Simulation summary

Task: estimate the r2SCAN+rVV10 shifted to the HSE06 gap result for C8H14O4 [P1, no. 1].
Answer: direct absorption edge (α = 1 μm⁻¹) 7.03 eV, calculated onset energy in excess of the band gap E_g 0.15 eV, direct absorption edge (α = 10 μm⁻¹) 7.98 eV, direct absorption coefficient at 589 nm 0.00 per μm and ideal PCE at 0.5 μm absorber thickness (direct transitions only) 0.0 %

Q: What does r2SCAN shifted to the HSE06 gap give for Bi6TeO12 [R-3, no. 148]?
A: The direct absorption edge (α = 1 μm⁻¹) is 3.80 eV, the calculated onset energy in excess of the band gap E_g is 0.21 eV, the direct absorption edge (α = 10 μm⁻¹) is 3.97 eV, the direct absorption coefficient at 589 nm is 0.00 per μm and the ideal PCE at 0.5 μm absorber thickness (direct transitions only) is 0.2 %.

Q: What does r2SCAN+rVV10 shifted to the HSE06 gap give for PdC8O2N2H10I2 [P-1, no. 2]?
A: The direct absorption edge (α = 1 μm⁻¹) is 3.68 eV, the calculated onset energy in excess of the band gap E_g is 0.24 eV, the direct absorption edge (α = 10 μm⁻¹) is 3.74 eV, the direct absorption coefficient at 589 nm is 0.00 per μm and the ideal PCE at 0.5 μm absorber thickness (direct transitions only) is 0.6 %.

Q: What does r2SCAN+U shifted to the HSE06 gap give for Na2YMnO4 [C2/c, no. 15]?
A: The direct absorption edge (α = 1 μm⁻¹) is 3.91 eV, the calculated onset energy in excess of the band gap E_g is 0.07 eV, the direct absorption edge (α = 10 μm⁻¹) is 4.09 eV, the direct absorption coefficient at 589 nm is 0.00 per μm and the ideal PCE at 0.5 μm absorber thickness (direct transitions only) is 0.1 %.

Task: estimate the r2SCAN+rVV10 shifted to the HSE06 gap result for LaTbNBr3 [C2/m, no. 12] (remark: 4f levels left out).
Answer: direct absorption edge (α = 1 μm⁻¹) 3.49 eV, calculated onset energy in excess of the band gap E_g 0.71 eV, direct absorption edge (α = 10 μm⁻¹) 4.08 eV, direct absorption coefficient at 589 nm 0.00 per μm and ideal PCE at 0.5 μm absorber thickness (direct transitions only) 1.0 %

Task: estimate the r2SCAN shifted to the HSE06 gap result for HfPN3 [C2/c, no. 15].
Answer: direct absorption edge (α = 1 μm⁻¹) 4.08 eV, calculated onset energy in excess of the band gap E_g 0.54 eV, direct absorption edge (α = 10 μm⁻¹) 4.37 eV, direct absorption coefficient at 589 nm 0.00 per μm and ideal PCE at 0.5 μm absorber thickness (direct transitions only) 0.0 %

Q: What does r2SCAN shifted to the HSE06 gap give for CaLaAl3O7 [Cmm2, no. 35]?
A: The direct absorption edge (α = 1 μm⁻¹) is 6.28 eV, the calculated onset energy in excess of the band gap E_g is 0.23 eV, the direct absorption edge (α = 10 μm⁻¹) is 6.85 eV, the direct absorption coefficient at 589 nm is 0.00 per μm and the ideal PCE at 0.5 μm absorber thickness (direct transitions only) is 0.0 %.

Task: estimate the r2SCAN shifted to the HSE06 gap result for ErAcO3 [Pnma, no. 62] (remark: 4f levels left out).
Answer: direct absorption edge (α = 1 μm⁻¹) 6.03 eV, calculated onset energy in excess of the band gap E_g 0.15 eV, direct absorption edge (α = 10 μm⁻¹) 6.66 eV, direct absorption coefficient at 589 nm 0.00 per μm and ideal PCE at 0.5 μm absorber thickness (direct transitions only) 0.0 %

Task: estimate the r2SCAN shifted to the HSE06 gap result for CsLi3Cl4 [Cmcm].
Answer: direct absorption edge (α = 1 μm⁻¹) 6.92 eV, calculated onset energy in excess of the band gap E_g 0.15 eV, direct absorption edge (α = 10 μm⁻¹) 7.49 eV, direct absorption coefficient at 589 nm 0.00 per μm and ideal PCE at 0.5 μm absorber thickness (direct transitions only) 0.0 %

Q: What does r2SCAN shifted to the HSE06 gap give for BaTh(PO4)2 [C2, no. 5]?
A: The direct absorption edge (α = 1 μm⁻¹) is 7.26 eV, the calculated onset energy in excess of the band gap E_g is 0.12 eV, the direct absorption edge (α = 10 μm⁻¹) is 7.52 eV, the direct absorption coefficient at 589 nm is 0.00 per μm and the ideal PCE at 0.5 μm absorber thickness (direct transitions only) is 0.0 %.

Q: What does r2SCAN+U shifted to the HSE06 gap give for CaVSi2O7 [C2, no. 5]?
A: The direct absorption edge (α = 1 μm⁻¹) is 3.30 eV, the calculated onset energy in excess of the band gap E_g is 0.24 eV, the direct absorption edge (α = 10 μm⁻¹) is 3.32 eV, the direct absorption coefficient at 589 nm is 0.00 per μm and the ideal PCE at 0.5 μm absorber thickness (direct transitions only) is 1.4 %.

Q: What does r2SCAN shifted to the HSE06 gap give for CaAl2Si6O16 [P1]?
A: The direct absorption edge (α = 1 μm⁻¹) is 7.56 eV, the calculated onset energy in excess of the band gap E_g is 1.16 eV, the direct absorption edge (α = 10 μm⁻¹) is 8.67 eV, the direct absorption coefficient at 589 nm is 0.00 per μm and the ideal PCE at 0.5 μm absorber thickness (direct transitions only) is 0.0 %.